Computed values

Crystal, Symmetry, Case, Theory, Remark, Result
α-nickel molybdate, C2/m, "(100) plane strained biaxially by +2.4%, remaining dimensions unchanged", r²SCAN+rVV10, doubtful, harmonic average of the effective mass of holes over crystal directions 4.232 m_0
GaBN2, P-6m2, at 2 gigapascals, TASK, doubtful, harmonic average of the effective mass of holes over crystal directions 0.507 m_0
SnTeS4, P-1, "(100) plane strained biaxially by +1%, remaining dimensions unchanged", rev-vdW-DF2, -, harmonic average of the effective mass of holes over crystal directions 0.993 m_0; strain energy per atom 0.964 meV per atom; mean biaxial stress (tension positive) 0.737 GPa
Mo3S3SeTe2, Cm, -, r²SCAN+D3(BJ), -, harmonic average of the effective mass of holes over crystal directions 0.976 m_0